First-principles data

1. SrCaMnSe₃ in Cmcm, Cl dopant on a Se site (6-fold site), 1-in-18 replacement: r2SCAN (remark: not the ground state) length of lattice vector a 4.184 Å, lattice parameter b 13.76 Å, unit-cell parameter c 11.09 Å, average bond length at the dopant site (2 nearest neighbors) 2.667 Å, volume change per atom -1.003 %
2. GaAs in P4₂/mnm, Bi dopant on an As site, 1-in-16 replacement: r2SCAN length of lattice vector a 6.973 Å, unit-cell parameter c 4.037 Å, average bond length at the dopant site (4 nearest neighbors) 2.660 Å, volume change per atom 2.170 %
3. RuRh in P-3m1: r2SCAN length of lattice vector a 2.708 Å, unit-cell parameter c 17.23 Å
4. Hf₄CuZn in P4/mmm, Pt dopant on a Cu site, 1-in-4 replacement: r2SCAN length of lattice vector a 3.188 Å, unit-cell parameter c 11.24 Å, average bond length at the dopant site (12 nearest neighbors) 2.965 Å, volume change per atom 0.500 %
5. KHBrI in Pm: HSE06 length of lattice vector a 4.940 Å, lattice parameter b 4.742 Å, unit-cell parameter c 7.068 Å
6. Li₃LaAs₂, thin (10-10)-oriented layer, ~11 Å thick: PBEsol length of lattice vector a 4.308 Å, lattice parameter b 6.960 Å, mean nearest-neighbor separation 2.594 Å, thickness t measured between outermost atomic centres 10.07 Å
7. PtSiS in Pca21: PBEsol length of lattice vector a 5.761 Å, lattice parameter b 5.828 Å, unit-cell parameter c 5.714 Å, ρ_calc 8.836 g cm⁻³, mean nearest-neighbor separation 2.275 Å, minimum distance between any two atoms 2.226 Å
8. RbCuO₂ in C2/c, K dopant on a Rb site, 1-in-8 replacement: r2SCAN length of lattice vector a 4.795 Å, lattice parameter b 11.84 Å, unit-cell parameter c 5.404 Å, average bond length at the dopant site (6 nearest neighbors) 2.828 Å, volume change per atom -1.298 %
9. Sr2Pd4P3 in I-4m2: r2SCAN length of lattice vector a 4.217 Å, unit-cell parameter c 19.27 Å, ρ_calc 6.725 g cm⁻³, mean nearest-neighbor separation 2.576 Å, minimum distance between any two atoms 2.347 Å
10. ZnS in P3m1, Sn dopant on a S site (site 8 of 8), 1-in-24 replacement: r2SCAN length of lattice vector a 3.818 Å, unit-cell parameter c 25.29 Å, average bond length at the dopant site (4 nearest neighbors) 2.600 Å, volume change per atom 1.932 %
11. MgSnPAs in I212121, Ga substituting for Sn, 1 in 8: r2SCAN length of lattice vector a 5.915 Å, lattice parameter b 5.979 Å, unit-cell parameter c 11.73 Å, average bond length at the dopant site (4 nearest neighbors) 2.427 Å, volume change per atom -1.363 %
12. Mn₂N in P-31m: PBEsol length of lattice vector a 4.709 Å, unit-cell parameter c 4.326 Å